Computed values

* the aqueous cleavage of the In-As bond of In(OH)2(H2O)-AsH2 (a cluster model of InAs) by HF, 3 further explicit waters, etchant at 1 mol/L, a path on which the metal first binds the new group: ωB97M-V/SMD//B3LYP-D4 (remark: this method missed its lab check; includes the metal's uptake of water; the metal may hold too few waters) electronic energy of the pre-reaction complex with respect to the separated reactants -101.0 kJ/mol, electronic energy of the 1st intermediate (target bond intact, non-water ligand added to the metal) minus the sum of the electronic energies of the isolated reactants -53.5 kJ/mol, electronic energy of the transition state involving 3 hydrogen transfers (TS2) referenced to the infinitely separated reactants 16.4 kJ/mol, E_el(INT2) − E_el(separated reactants) with the bond intact and a new non-H2O ligand on the metal -42.1 kJ/mol, electronic energy of TS3 (In-As bond cleavage) relative to the separated reactants -22.3 kJ/mol, ΔE_elec of the product complex vs. separated reactants -36.4 kJ/mol
* attack of HF2⁻ on SiF3-CH(SiH3)2 (a cluster representing SiC or SiCO) with Si–C cleavage in water, 3 additional explicit water molecules, 1 M etchant, associative mechanism: ωB97M-V/SMD//B3LYP-D4 (remark: this method missed its lab check) electronic energy of the pre-reaction complex with respect to the separated reactants -32.1 kJ/mol, ΔE‡_el (separated reactants → TS1, Si-F bond formation) -36.0 kJ/mol, ΔE_el (separated reactants → INT1 adduct) -77.0 kJ/mol, electronic energy of the second transition state relative to the separated reactants (Si-F forms and H transfer) -56.2 kJ/mol, ΔE_el(separated reactants → adduct IM2) -77.5 kJ/mol, electronic energy of the third transition state relative to the separated reactants (Si-C breaks and 3 H transfers) 25.2 kJ/mol
* HF-mediated Sn–O bond scission in the SnO2 model cluster Sn(OH)3-OSn(OH)3 in water, 3 additional explicit H₂O, etchant at 1 mol L⁻¹, path starting with binding of the new group at the metal center: ωB97M-V/SMD//B3LYP-D4 (remark: this method missed its lab check; includes the metal's uptake of water; the metal may hold too few waters; forms with a further bridge, which can be much lower, were left out) electronic energy of the pre-reaction complex with respect to the separated reactants -144.7 kJ/mol, ΔE_el(separated reactants → TS1, Sn–F formation + 2 H transfers) -125.2 kJ/mol, E_el(intermediate) − E_el(separated reactants) with the bond intact and a new non-H2O ligand on the metal -190.7 kJ/mol, electronic energy change from the isolated reactants to transition state 2 (Sn-O bond dissociation) -144.0 kJ/mol, ΔE_elec of the product complex vs. separated reactants -159.8 kJ/mol
* the aqueous oxidation of the Si-Si bond of SiH2-Si on an edge of a ten-atom cage cut from silicon and capped with H, as on a (100) face (a cluster model of silicon) by HO2⁻, 3 further explicit waters, etchant at 1 mol/L, multistep oxidation: ωB97M-V/SMD//B3LYP-D4 (remark: this method missed its lab check) electronic energy of the pre-reaction complex with respect to the separated reactants -34.1 kJ/mol, ΔE‡_el (separated reactants → TS1, Si-O bond formation) -22.2 kJ/mol, adduct-intermediate electronic energy measured from the reactants at infinite separation -47.5 kJ/mol, electronic energy of the second transition state relative to the separated reactants (Si-O forms, Si-Si breaks and O-O breaks) -12.3 kJ/mol, ΔE_elec of the product complex vs. separated reactants -520.7 kJ/mol
* reaction in which aqueous F⁻ cleaves the Si-Cl bond of SiCl(OH)2-Cl, 3 additional explicit water molecules, 1 M etchant, associative mechanism: ωB97M-V/SMD//B3LYP-D4 (remark: this method missed its lab check) electronic energy of the pre-reaction complex with respect to the separated reactants -68.4 kJ/mol, ΔE‡_el (separated reactants → TS1, Si-F bond formation) -48.1 kJ/mol, adduct-intermediate electronic energy measured from the reactants at infinite separation -103.2 kJ/mol, electronic energy change from the isolated reactants to transition state 2 (Si-Cl bond dissociation) -99.6 kJ/mol, ΔE_elec of the product complex vs. separated reactants -144.3 kJ/mol
* the aqueous cleavage of the Ge-Ge bond of GeH(GeH3)2-GeH3 (a cluster model of germanium) by OH⁻, 3 further explicit waters, etchant at 1 mol/L, direct path with no adduct: ωB97M-V/SMD//B3LYP-D4 (remark: this method missed its lab check) electronic energy of the pre-reaction complex with respect to the separated reactants -25.7 kJ/mol, E_el(INT, bond broken, new group on the center) − E_el(separated reactants) 26.1 kJ/mol, electronic energy of the second saddle point (H transfer) relative to the separated-reactant asymptote 66.4 kJ/mol, ΔE_elec of the product complex vs. separated reactants -5.1 kJ/mol
* scission of the Si-N bond of Si(NH2)F2-NHSiH3 (a Si3N4 model cluster) by OH⁻ in aqueous solution, 3 additional explicit water molecules, 1 M etchant, associative mechanism: ωB97M-V/SMD//B3LYP-D4 (remark: this method missed its lab check) electronic energy of the pre-reaction complex with respect to the separated reactants -45.0 kJ/mol, electronic energy ΔE of transition state 1 (hydrogen transfer and Si–O bond formation) referenced to the free reactants -26.1 kJ/mol, ΔE_el (separated reactants → INT1 adduct) -130.5 kJ/mol, electronic energy of the second saddle point (H transfer) relative to the separated-reactant asymptote -62.7 kJ/mol, ΔE_el(separated reactants → adduct IM2) -71.7 kJ/mol, electronic energy change from the separated reactants to the third transition state, in which the Si–N bond is cleaved and H is transferred -62.1 kJ/mol
* hydrolysis of the Si-H bond of Si(GeH3)F2-H (SiGe cluster model) in water, extra explicit H2O: 3, medium: pure water, mechanism: associative: ωB97M-V/SMD//B3LYP-D4 (remark: this method missed its lab check) electronic energy of the pre-reaction complex with respect to the separated reactants -24.8 kJ/mol, ΔE_el(separated reactants → TS1, Si–O formation + 2 H transfers) 2.4 kJ/mol, adduct-intermediate electronic energy measured from the reactants at infinite separation -26.8 kJ/mol, electronic energy at the second saddle point (breaking Si···H bond, transfer of H) with the separated reactants taken as zero 28.8 kJ/mol, ΔE_elec of the product complex vs. separated reactants -98.5 kJ/mol
* oxidation of the Si–Ge linkage in the SiGe model compound SiHF2–GeH3 with AcOOH in H2O, 1 M etchant, +3 explicit H2O, multi-step oxidation: ωB97M-V/SMD//B3LYP-D4 (remark: this method missed its lab check) electronic energy of the pre-reaction complex with respect to the separated reactants -31.4 kJ/mol, electronic energy ΔE of transition state 1 (hydrogen transfer and Si–O bond formation) referenced to the free reactants -16.7 kJ/mol, adduct-intermediate electronic energy measured from the reactants at infinite separation -30.3 kJ/mol, electronic energy of the second transition state relative to the separated reactants (Ge-O forms, Si-Ge breaks, O-O breaks and H transfer) -5.9 kJ/mol, ΔE_elec of the product complex vs. separated reactants -520.4 kJ/mol
* HF-mediated Si–N bond cleavage in the Si(NH2)2(OH)-NH2 cluster model of SiN_x in water, 3 additional explicit water molecules, 1 M etchant, associative mechanism: ωB97M-V/SMD//B3LYP-D4 (remark: this method missed its lab check) electronic energy of the pre-reaction complex with respect to the separated reactants -68.1 kJ/mol, ΔE‡_el (separated reactants → TS1, Si-F bond formation) -44.7 kJ/mol, ΔE_el (separated reactants → INT1 adduct) -116.0 kJ/mol, ΔE_el(separated reactants → adduct IM2) -121.3 kJ/mol, electronic energy change from the isolated reactants to transition state 2 (Si-N bond dissociation) -82.9 kJ/mol, ΔE_elec of the product complex vs. separated reactants -160.3 kJ/mol
* OH⁻-mediated Si–O bond breaking with N(CH3)4⁺ participation in the SiO2 model compound Si(OH)F2-OSiH3 in water, 1 M pre-complexed etchant, +3 explicit H2O, associative route: ωB97M-V/SMD//B3LYP-D4 (remark: this method missed its lab check) electronic energy of the pre-reaction complex with respect to the separated reactants -110.2 kJ/mol, ΔE_el(separated reactants → TS1, Si–O formation + 2 H transfers) -60.7 kJ/mol, adduct-intermediate electronic energy measured from the reactants at infinite separation -140.9 kJ/mol, electronic energy change from the isolated reactants to transition state 2 (Si-O bond dissociation) -79.7 kJ/mol, ΔE_elec of the product complex vs. separated reactants -109.9 kJ/mol
* aqueous Ge–H oxidation of germanium, modeled as a Ge(GeH3)2F-H cluster, with H2O2 as the oxidant, 1 M etchant, +3 explicit H2O, multi-step oxidation: ωB97M-V/SMD//B3LYP-D4 (remark: this method missed its lab check) electronic energy of the pre-reaction complex with respect to the separated reactants -31.8 kJ/mol, ΔE_el(separated reactants → TS1, Ge–O formation + 2 H transfers) 15.8 kJ/mol, adduct-intermediate electronic energy measured from the reactants at infinite separation 13.1 kJ/mol, ΔE_elec of the product complex vs. separated reactants -421.8 kJ/mol
* aqueous cleavage of the Si-O bond of Si(OSi(OH)3)(OH)2-OSi(OH)3 (a cluster model of SiO2) by HF with H3O⁺, 1 M pre-complexed etchant, +3 explicit H2O, associative route: ωB97M-V/SMD//B3LYP-D4 (remark: this method missed its lab check) electronic energy of the pre-reaction complex with respect to the separated reactants -63.9 kJ/mol, electronic energy ΔE of transition state 1 (hydrogen transfer and Si–F bond formation) referenced to the free reactants -29.2 kJ/mol, ΔE_el (separated reactants → INT1 adduct) -66.1 kJ/mol, electronic energy of the second saddle point (H transfer) relative to the separated-reactant asymptote -35.9 kJ/mol, ΔE_el(separated reactants → adduct IM2) -35.5 kJ/mol, electronic energy of the third saddle point (H transfer) relative to the separated-reactant limit -41.1 kJ/mol
* aqueous oxidation of the Si-Si bond of Si(OSiH3)3-SiH3 (a cluster model of silicon under its native oxide) by HO2⁻, 1 M etchant, +3 explicit H2O, multi-step oxidation: ωB97M-V/SMD//B3LYP-D4 (remark: this method missed its lab check) electronic energy of the pre-reaction complex with respect to the separated reactants -31.1 kJ/mol, adduct-intermediate electronic energy measured from the reactants at infinite separation -81.9 kJ/mol, electronic energy of the second transition state relative to the separated reactants (Si-O forms, Si-Si breaks, O-O breaks and H transfer) -45.4 kJ/mol, ΔE_elec of the product complex vs. separated reactants -620.3 kJ/mol
* the aqueous cleavage of the Si-N bond of SiF3-NH2 (a cluster model of silicon nitride) by F⁻, 3 further explicit waters, etchant at 1 mol/L, associative path: ωB97M-V/SMD//B3LYP-D4 (remark: this method missed its lab check) electronic energy of the pre-reaction complex with respect to the separated reactants -26.7 kJ/mol, ΔE_el (separated reactants → INT1 adduct) -99.6 kJ/mol, electronic energy at the second saddle point (forming Si···O bond) with the separated reactants taken as zero -68.0 kJ/mol, ΔE_el(separated reactants → adduct IM2) -75.0 kJ/mol, third transition-state electronic energy for 2 hydrogen transfers, referenced to infinitely separated reactants -71.0 kJ/mol, electronic energy ΔE of the third reaction intermediate (adduct) measured from the separated reactants -161.4 kJ/mol
* cleavage of the In–O bond of the indium silicate cluster model In(OH)2(H2O)-OSi(OH)3 by OH⁻ in water, extra explicit H2O: 3, etchant: 1 mol/L, reaction type: hydrolysis: ωB97M-V/SMD//B3LYP-D4 (remark: this method missed its lab check; includes the metal's uptake of water; the metal may hold too few waters; forms with a further bridge, which can be much lower, were left out) electronic energy of the pre-reaction complex with respect to the separated reactants -150.0 kJ/mol, electronic energy of the In–O bond-breaking TS with respect to the isolated reactants -118.7 kJ/mol, ΔE_elec of the product complex vs. separated reactants -129.5 kJ/mol